DFT-PBEsol run on Al4AsSb3 (Cm), (010) surface, 4.3 Å film finished: E_vac − E_CBM = 3.81 eV
PBE+D3(BJ) run on ZnSiCS(11-20) surface (R3m), film thickness 8.2 Å finished: E_vac − E_CBM = 3.95 eV
DFT-PBEsol run on In2GaSb3(11-20) surface (P3m1), film thickness 4.5 Å finished: E_vac − E_CBM = 3.83 eV
DFT (LDA) run on Si2GeSn (P3m1), (11-20) surface, 6.2 Å film, hydrogen-capped finished: E_vac − E_CBM = 3.34 eV